Computed values

compound; space group; case; functional; remark; result
the reaction SiHBr* → SiH* + Br* on Si-terminated tetragonal MoSi2(112); -; -; harmonic transition-state theory on optB88-vdW//rev-vdW-DF2; the same calculation in rev-vdW-DF2 missed its lab check on barriers; "log₁₀ of the forward rate constant k_f (s⁻¹) at 200 °C 10.7; log₁₀ of the forward rate constant k_f (s⁻¹) at 300 °C 11.0; log₁₀ of the forward rate constant k_f (s⁻¹) at 400 °C 11.2"
amorphous Al₂O₃ film on amorphous InGa₃Zn₂O₈; -; "O atom (bonded to 2 Ga at 1.88 to 2.13 Å, 1 Al at 1.94 Å and 1 In at 2.42 Å; 2.8 Å from the defect's centre; 0.2 Å into the amorphous InGa3Zn2O8 from the interface) at an O vacancy with added Cl (charge +1; 0.8 Å into the amorphous InGa3Zn2O8 from the interface) in a stack"; HSE06 ΔSCF; "atoms' shifts narrowly missed their lab check; one small model of the interface"; O 1s CLS vs. mean BE inside defect-free a-InGa₃Zn₂O₈ 0.88 eV
Si; -; Nᵢ defect, net spin 0 μB at charge +1 and 1 μB at charge 0; HSE06; such energies were too low in their lab check; "classical (Franck-Condon) emission energy for radiative electron capture at charge +1 0.55 eV; vertical optical transition energy for electron ionization at q = 0 0.81 eV; E_em^vert (h⁺ capture, initial q = 0) 0.33 eV; vertical photoionisation energy for hole release from charge state +1 0.60 eV"
breaking of the Si-O bond in a cluster model of SiO₂, SiF₃-OSi(OH)F₂, on reaction with F⁻ in the aqueous phase; -; 3 further explicit waters, etchant at 1 mol/L, associative path; ωB97M-V/C-PCM//B3LYP-D4; "this method missed its lab check; the vibrations don't confirm a saddle"; Gibbs free energy of the fourth transition state (Si-O bond cleavage) relative to the separated reactants at 25 °C -26.3 kJ mol⁻¹
free-standing (112) slab of tetragonal (P42/nmc) ZrO₂ with 8 cation layers; -; indexed on a 3.6 × 3.6 × 5.2 Å cell, with 1 H2O taken up on each face per 37 Å² cell; r2SCAN+rVV10; "not checked against measurements; it may have no barrier to the lower form; only metastable"; "cation interlayer distance d_1,2, counted from the surface and averaged over the two sides of the slab 1.677 Å; cation interlayer distance d_2,3, counted from the surface and averaged over the two sides of the slab 1.886 Å; cation interlayer distance d_3,4, counted from the surface and averaged over the two sides of the slab 1.824 Å; cation interlayer distance d_4,5, counted from the surface and averaged over the two sides of the slab 1.804 Å"
O vacancy capturing one H in amorphous In-Zn-O (In:Zn = 1:5); -; mean over sites; HSE06; "a learned potential made the glass; not checked against measurements"; lowest barrier for a single H hop between metal atoms, charge state +1 1.25 eV
SiOC(CH3)(CHC(CH3)(O)) adsorbed on Ni/Si-terminated NiSi(010) (axes b < a < c); -; -; rev-vdW-DF2; "this method missed its lab check; some starts fell apart, so it may be short-lived"; formation energy ΔE_f with respect to gaseous CH₄, H₂O, SiH₄ and H₂ 2.54 eV
one Ga atom on a free-standing pristine TiS₂ monolayer with the octahedral 1T structure; -; where it lands, in a periodic sheet of 48 atoms; r2SCAN+rVV10; -; electron work function at the surface on the atom's side 5.35 eV
reaction CH₃C(C)CHC(CH₃)CH₂O* + O* → CH₃C(C)CHC(CH₃)CHO* + OH* on the Ru(0001) surface; -; -; r2SCAN+rVV10//rev-vdW-DF2; not checked against measurements; reaction energy for separately adsorbed reactants and products 0.39 eV
clean Si(001)-2×1 at an in-plane strain of +1.5%; -; neutral Sb atom on Si's site, 2.44 nm² cell; r2SCAN+rVV10; this method missed its lab check; "segregation energy from layer 9 to the surface layer, negative if favorable -1.59 eV; segregation energy from layer 9 to layer 2, negative if favorable -0.44 eV; layer-9-to-layer-3 segregation energy, inter-row position, negative values favour segregation -0.36 eV; segregation energy from the ninth to the third atomic layer (under a dimer row), negative if favourable -0.14 eV; segregation energy to the 4th atomic layer from the 9th, between the dimer rows (negative = energetically favored) -0.32 eV; ΔE_seg (L9 → L4, sub-dimer-row site), <0 favourable -0.27 eV"
rutile (TiO₂); -; Bᵢ defect, in the growth that favours it most, with chemical potentials relative to the elements of -0.83 eV for B; r2SCAN with HSE06 band edges + a polaron self-interaction correction; "a lower state may be missing; not checked against measurements"; defect formation energy ΔH_D,q (q = +2, E_F = E_V) -5.63 eV
RuF₂⁻ + OH channel of dissociative attachment to RuF₂(OH) in the gas phase; -; -; r2SCAN-D4//ωB97X-D3(BJ); not checked against measurements; thermodynamic threshold (T = 0 K) 0.80 eV
amorphous In-Ga-Zn-O (In:Ga:Zn = 5:1:6); -; "In atom (neighbours O at 2.09, 2.14, 2.16, 2.22 and 2.24 Å; nearest metal In at 3.30 Å; 4.43 Å from the defect) at an O vacancy (charge +1; the missing O was bonded to 1 In, 1 Ga and 1 Zn; nearest metals Zn at 1.7 Å, Ga at 1.9 Å, In at 2.7 Å, Zn at 3.3 Å and Zn at 3.3 Å)"; LAK on r2SCAN geometries; "not checked against measurements; a learned potential made the glass; it may ionize in a larger cell; the isotropic part lacks core polarization; this form is never the stable one in HSE06"; "isotropic hyperfine interaction with the indium-115 nucleus 76.0 MHz; ¹¹⁵In hyperfine interaction along the principal axis of weakest coupling 75.0 MHz; intermediate-magnitude principal value of the ¹¹⁵In hyperfine tensor 75.0 MHz; largest-magnitude principal value of the ¹¹⁵In hyperfine tensor 79.0 MHz"
gaseous Ru(PhEt)⁺; -; doublet, cation of: (ethylbenzene)ruthenium; r2SCAN-D4//ωB97X-D3(BJ); -; electronic energy of the quartet relative to the doublet 0.48 eV
F-doped amorphous In-Ga-O (one F_O, In:Ga = 1:2); -; at an O site originally bonded to Ga at 1.85 Å, In at 2.12 Å, In at 2.19 Å, Ga at 2.21 Å, Fermi level at the conduction band minimum, against ½F2 and ½O2; HISS; "a learned potential made the glass; not checked against measurements; one site in one model"; E^f (q = +1) 0.17 eV
SnNb₃S₆; P6₃22, hexagonal; r2SCAN structure; HSE06; -; "areal ballistic conductance for transport normal to the (0001) plane 0.0470 ×10¹⁵ S/m²; areal ballistic conductance for transport normal to the (10-10) plane 0.251 ×10¹⁵ S/m²; areal ballistic conductance for transport normal to the (11-20) plane 0.252 ×10¹⁵ S/m²; areal ballistic conductance for transport normal to the (10-11) plane 0.238 ×10¹⁵ S/m²"